1. Sr5Cd3Sb3F7 (P4/nmm): HSE06 (remark: or more) largest principal hole effective mass (HSE06) 50 m_0